Heusler Fe2SiV by r2SCAN meta-GGA -> largest local moment 1.45 μB, saturation magnetic polarisation Js 0.00 T, abs(P(EF)) 0.0 %, energy by which FM order is favored over the best competing order -98 meV per magnetic atom
ZrCo3Be2 (P6/mmm) by DFT (PBE) -> largest local moment 0.45 μB, saturation magnetic polarisation Js 0.20 T, abs(P(EF)) 56 %, energy by which FM order is favored over the best competing order 3.2 meV per magnetic atom
Cl6Tl2W (I4/mmm) by r²SCAN+rVV10 -> largest local moment 1.15 μB, saturation magnetic polarisation Js 0.00 T, energy by which FM order is favored over the best competing order -14 meV per magnetic atom
Fe2SiO5 (I41/amd) by r²SCAN+U -> largest local moment 4.02 μB, saturation magnetic polarisation Js 0.00 T, energy by which FM order is favored over the best competing order -79.3 meV per magnetic atom
Ba2FeO4 (P21/c) by r2SCAN meta-GGA -> largest local moment 2.79 μB, saturation magnetic polarisation Js 0.00 T, energy by which FM order is favored over the best competing order -9 meV per magnetic atom
AlGaV6 (Pm-3) by DFT (PBE) -> largest local moment 0.18 μB, saturation magnetic polarisation Js 0.17 T, abs(P(EF)) 13 %, energy by which FM order is favored over the best competing order 1 meV per magnetic atom
Gd9N5O6 (P2/m) by DFT (PBE) -> largest local moment 6.84 μB, saturation magnetic polarisation Js 0.26 T, energy by which FM order is favored over the best competing order -7 meV per magnetic atom
BMnNaO3 (C2/c) by r²SCAN+U -> largest local moment 4.23 μB, saturation magnetic polarisation Js 0.00 T, energy by which FM order is favored over the best competing order -35 meV per magnetic atom
Li2O12V5 (P1) by r²SCAN+U (remark: the magnetic order is undecided) -> largest local moment 0.76 μB, saturation magnetic polarisation Js 0.13 T, energy by which FM order is favored over the best competing order 0.0 meV per magnetic atom
CCrMoN (R3m) by r2SCAN meta-GGA -> largest local moment 2.17 μB, saturation magnetic polarisation Js 0.00 T, abs(P(EF)) 0.0 %, energy by which FM order is favored over the best competing order -85 meV per magnetic atom
FeF3 (P6/mmm) by r²SCAN+U -> largest local moment 4.09 μB, saturation magnetic polarisation Js 0.00 T, energy by which FM order is favored over the best competing order -124 meV per magnetic atom [lab value: ordered moment = 4.07 μB (hexagonal tungsten bronze, for Fe, neutron diffraction); FeF3 (R-3c): saturation magnetisation = 0.004 T (300 K)]
BFeNb (P-62m) by r2SCAN meta-GGA -> largest local moment 1.82 μB, saturation magnetic polarisation Js 0.13 T, abs(P(EF)) 28 %, energy by which FM order is favored over the best competing order -128 meV per magnetic atom